{"formula": "KBeP", "sg": "P-6m2, #187", "xc": "r2SCAN", "density [g/cm³]": 2.106, "mean distance to the nearest neighbour [Å]": 2.559, "lattice constant a [Å]": 3.735, "lattice constant c [Å]": 5.161, "mean distance from the K site to its 12 nearest neighbours [Å]": 3.363}
{"formula": "BaCo₂SbAs", "sg": "I4mm, #107", "xc": "PBEsol", "density [g/cm³]": 7.350, "mean distance to the nearest neighbour [Å]": 2.529, "lattice constant a [Å]": 3.892, "lattice constant c [Å]": 13.48, "mean distance from the Co site to its 8 nearest neighbours [Å]": 2.568}
{"formula": "PbZn4Se3Te2", "sg": "R3m", "xc": "r2SCAN", "density [g/cm³]": 5.792, "mean distance to the nearest neighbour [Å]": 2.573, "lattice constant a [Å]": 4.144, "lattice constant c [Å]": 55.58, "mean distance from the Pb site to its 4 nearest neighbours [Å]": 3.112}
{"formula": "Cs2ZnCl5", "sg": "P4/mmm", "xc": "r2SCAN", "density [g/cm³]": 3.259, "mean distance to the nearest neighbour [Å]": 2.688, "lattice constant a [Å]": 7.044, "lattice constant c [Å]": 5.221, "mean distance from Cl to its nearest neighbour [Å]": 2.418}
{"formula": "BSe", "sg": "P-3m1", "xc": "r2SCAN+rVV10", "density [g/cm³]": 4.524, "mean distance to the nearest neighbour [Å]": 1.888, "lattice constant a [Å]": 3.258, "lattice constant c [Å]": 7.170, "shortest distance from B to another atom [Å]": 1.682}
{"formula": "WRh", "sg": "P4/mmm, #123", "xc": "r2SCAN", "density [g/cm³]": 16.27, "mean distance to the nearest neighbour [Å]": 2.736, "lattice constant a [Å]": 2.736, "lattice constant c [Å]": 3.910, "mean distance from the Rh site to its 12 nearest neighbours [Å]": 2.745}
{"formula": "PdAg₃", "sg": "I4/mmm, #139", "xc": "r2SCAN", "density [g/cm³]": 10.76, "mean distance to the nearest neighbour [Å]": 2.850, "lattice constant a [Å]": 4.088, "lattice constant c [Å]": 7.946, "shortest distance from Pd to another atom [Å]": 2.850}
{"formula": "NaAg2Cl3", "sg": "Immm", "xc": "r2SCAN", "density [g/cm³]": 4.130, "mean distance to the nearest neighbour [Å]": 2.652, "lattice constant a [Å]": 3.705, "lattice constant b [Å]": 5.547, "lattice constant c [Å]": 13.50, "mean distance from the Na site to its 8 nearest neighbours [Å]": 3.132}